At the r²SCAN level, Zn4TeSSe2 (P3m1, no. 156) (-1% (0001) biaxial strain) shows an average electron effective mass of 0.15 m_e.
At the LDA level, Na5YSe2S2 (P21) shows an average electron effective mass of 0.31 m_e.
According to GGA-PBEsol, FeNbO4 (Cmmm, no. 65) (remark: doubtful: the gap is so narrow that the bands may be inverted) has an average electron effective mass of 2.74 m_e.
At the LAK level, a 2D sheet of ordered SnS0.5Se0.5 (remark: doubtful) shows an average electron effective mass of 0.16 m_e.
At the rSCAN level, HfNF (F-43m, no. 216) shows an average electron effective mass of 1.16 m_e.
According to r²SCAN, Al2O3 (R-3) (+1% uniaxial strain along [0001]) has an average electron effective mass of 0.40 m_e.
According to GGA-PBEsol, a 2D sheet of Sn3SO6 (fixed Pb3SO6 cell) has an average electron effective mass of 0.55 m_e.
At the GGA-PBE level, Li6SiMoO8 (Pm, no. 6) (remark: doubtful) shows an average electron effective mass of 6.51 m_e.
At the PBE+D3(BJ) level, Mo4S3Se2Te3 (Pm, no. 6) (under biaxial strain of +3% in the (001) plane, other dimensions fixed) (remark: doubtful) shows an average electron effective mass of 0.63 m_e.
According to TPSS, orthorhombic MgGeN2 (Pna21) (-2.25% biaxial strain in the (001) plane) has an average electron effective mass of 0.24 m_e.
At the LDA level, CdMnSe2 (Cm, no. 8) shows an average electron effective mass of 0.14 m_e.
At the r²SCAN level, a 2D sheet of GaSe (+1.5% uniaxial strain along the shortest lattice vector, other dimensions fixed) shows an average electron effective mass of 0.16 m_e.